N2 adsorbed on Si-terminated CoSi2(111); rev-vdW-DF2; adsorbate N–N bond length 1.10 angstrom